r²SCAN+rVV10 predicts that GaIrFeTi (F-43m) has a shear modulus of 125 GPa and a Young's modulus of 313 GPa. r²SCAN+rVV10 gives Ca2LaN2 (P-3m1) a density of 3.74 g/cm³, an energy above competing phases of 22 meV/atom, a cohesive energy of 4.82 eV/atom and a states at Fermi level of 0.17 per eV per atom.